| formula | space group | system | functional | result |
|---|---|---|---|---|
| ZrTaCuGeSi2Se | P4/nmm | - | r2SCAN | density 7.91 g/cm³; cohesive energy 5.42 eV/atom; states at Fermi level 0.168 per eV per atom |
| Pd2SiSe4 | I422 | (110) surface, slab: large | the study of adsorption in HSE06 (starting from r2SCAN's structures) | adsorption energy of CO by HSE06 -1.18 eV |
| RuTi16Zn15O48 | R3, #146 | - | r2SCANh | computed band gap 2.22 eV |
| Pt2Pd3La | P6/mmm, #191 | - | r2SCAN | net magnetic moment 0.00 μB/atom |
| AgTaTeO6 | P312 | - | r2SCAN | shear modulus 24 GPa; Young's modulus 66 GPa |
| Al13AsP10S3 | P3, #143 | - | r2SCAN+rVV10 | shear modulus 43 GPa; Young's modulus 108 GPa |
| Sr2CaMoO6 | P21/c | - | r2SCAN | formation energy -2.94 eV/atom |
| AgInSeS | I212121 | - | r2SCAN+rVV10, harmonic | lowest optical phonon at Γ (negative if imaginary) by r2SCAN 4 cm⁻¹; highest phonon at Γ without the LO shift by r2SCAN 314 cm⁻¹; lowest phonon among the waves that double the cell (negative if imaginary) by r2SCAN 19 cm⁻¹; most imaginary phonon (negative, or 0 if there is none) by r2SCAN 0 cm⁻¹; top of the phonon spectrum by r2SCAN 331 cm⁻¹; mean phonon frequency by r2SCAN 148 cm⁻¹ |